* monoclinic H4CoO2F2 (C2/m): BEEF-vdW magnetic moment per atom 0.33 μB/atom